According to PET-OMat-S (machine-learned potential), Nb2Mn3Si [P6_3/mmc] has a shear modulus (Hill average) of 86.59 GPa, a Young's modulus (Hill average) of 223.2 GPa, an elastic constant C11 of 285.7 GPa, an elastic constant C12 of 129.7 GPa, an elastic constant C13 of 106.2 GPa and an elastic constant C33 of 327.7 GPa.
At the PET-OMat-S (machine-learned potential) level, Fe2Ni3Al3 [Amm2] shows a shear modulus (Hill average) of 64.05 GPa, a Young's modulus (Hill average) of 170.3 GPa, a highest zone-centre vibration of the computed cell of 370.5 cm⁻¹, a Poisson's ratio (Hill average) of 0.329, a longitudinal speed of sound in a polycrystal of 6.238 km/s and a transverse speed of sound in a polycrystal of 3.147 km/s.
According to MACE-MPA-0+D3(BJ) (machine-learned potential), HfPt2S3Se3 [Cm] has a shear modulus (Hill average) of 20.98 GPa, a Young's modulus (Hill average) of 54.60 GPa and a Poisson's ratio (Hill average) of 0.301.
At the SevenNet-0 (machine-learned potential) level, BaTeI [Immm] shows a shear modulus (Hill average) of 6.56 GPa, a Young's modulus (Hill average) of 17.45 GPa, a Poisson's ratio (Hill average) of 0.330, a longitudinal speed of sound in a polycrystal of 2.317 km/s, a transverse speed of sound in a polycrystal of 1.167 km/s and an elastic Debye temperature of 109.5 K.
At the PET-OMAD-S+D3(BJ) (machine-learned potential) level, Cu4Mg2SiGeSe4S4 [Amm2] shows a shear modulus (Hill average) of 23.43 GPa, a Young's modulus (Hill average) of 63.79 GPa, a highest zone-centre vibration of the computed cell of 477.2 cm⁻¹, an energy of mixing from Cu4Mg2SiGeS8 and Cu4Mg2SiGeSe8 in the Amm2 structure of 3.704 meV/atom, a Poisson's ratio (Hill average) of 0.361 and a longitudinal speed of sound in a polycrystal of 4.888 km/s.
According to Stillinger-Weber (force field), Cd2Hg3S2Te3 [R3m] has a shear modulus (Hill average) of 19.15 GPa, a Young's modulus (Hill average) of 50.71 GPa, an elastic constant C11 of 73.56 GPa, an elastic constant C12 of 34.61 GPa, an elastic constant C13 of 33.37 GPa and an elastic constant C33 of 83.07 GPa.
According to GGA-PBEsol, SnGeSeTe [R3m] has a shear modulus (Hill average) of 29.39 GPa, a Young's modulus (Hill average) of 72.09 GPa, an elastic constant C11 of 95.58 GPa, an elastic constant C12 of 22.01 GPa and an elastic constant C13 of 29.10 GPa.
At the CHGNet 0.3.0 (machine-learned potential) level, GaVO4 (gallium vanadate) [Cmcm] shows a shear modulus (Hill average) of 27.49 GPa, a Young's modulus (Hill average) of 72.82 GPa, a Poisson's ratio (Hill average) of 0.325, a longitudinal speed of sound in a polycrystal of 5.009 km/s, a transverse speed of sound in a polycrystal of 2.553 km/s and an elastic Debye temperature of 370.8 K.
According to EAM (force field), Ti3MoAlCo [Amm2] has a shear modulus (Hill average) of 33.22 GPa, a Young's modulus (Hill average) of 90.92 GPa, a highest zone-centre vibration of the computed cell of 303.1 cm⁻¹, an energy of mixing from Ti3MoAl2 and Ti3MoCo2 in the Cmmm structure of 11.07 meV/atom, a Poisson's ratio (Hill average) of 0.369 and a longitudinal speed of sound in a polycrystal of 5.364 km/s.
At the GGA-PBEsol level, Cs2Sr2STe2 [C2/m] shows a shear modulus (Hill average) of 6.35 GPa, a Young's modulus (Hill average) of 16.58 GPa, a Poisson's ratio (Hill average) of 0.305, a longitudinal speed of sound in a polycrystal of 2.415 km/s, a transverse speed of sound in a polycrystal of 1.279 km/s and an elastic Debye temperature of 120.1 K.
According to SevenNet-0 (machine-learned potential), MgIrZn [Imma] has a shear modulus (Hill average) of 29.30 GPa, a Young's modulus (Hill average) of 80.42 GPa and a Poisson's ratio (Hill average) of 0.372.
At the MACE-MPA-0 (machine-learned potential) level, Fe2Ni12AlGa [I4/mmm] shows a shear modulus (Hill average) of 90.76 GPa, a Young's modulus (Hill average) of 235.1 GPa, a highest zone-centre vibration of the computed cell of 308.7 cm⁻¹, an energy of mixing from FeNi6Ga and FeNi6Al in the P4/mmm structure of -0.077 meV/atom, a Poisson's ratio (Hill average) of 0.295 and a longitudinal speed of sound in a polycrystal of 6.096 km/s.
At the MACE-MPA-0 (machine-learned potential) level, BaRuV2O8 [P-3m1] shows a shear modulus (Hill average) of 23.40 GPa, a Young's modulus (Hill average) of 62.65 GPa, an elastic constant C11 of 125.2 GPa, an elastic constant C12 of 72.76 GPa, an elastic constant C13 of 38.02 GPa and an elastic constant C33 of 73.17 GPa.
At the vdW-DF3-opt2 level, ordered Al0.5In0.5N [P4/mmm] shows a shear modulus (Hill average) of 133.1 GPa, a Young's modulus (Hill average) of 327.6 GPa, a Poisson's ratio (Hill average) of 0.231, a longitudinal speed of sound in a polycrystal of 7.649 km/s, a transverse speed of sound in a polycrystal of 4.527 km/s and an elastic Debye temperature of 674.3 K.
According to PET-MAD-S 1.6 (machine-learned potential), Y3Zn [Cmmm] has a shear modulus (Hill average) of 27.76 GPa, a Young's modulus (Hill average) of 69.33 GPa, a Poisson's ratio (Hill average) of 0.249, a longitudinal speed of sound in a polycrystal of 4.112 km/s, a transverse speed of sound in a polycrystal of 2.378 km/s and an elastic Debye temperature of 258.6 K.
According to GGA-PBEsol, K4LiAg3Se4 [I-42m] has a shear modulus (Hill average) of 15.23 GPa, a Young's modulus (Hill average) of 39.06 GPa, a highest zone-centre vibration of the computed cell of 301.4 cm⁻¹, an energy of mixing from KAgSe and KLiSe in the P4/nmm structure of -5.097 meV/atom, a Poisson's ratio (Hill average) of 0.282 and a longitudinal speed of sound in a polycrystal of 3.351 km/s.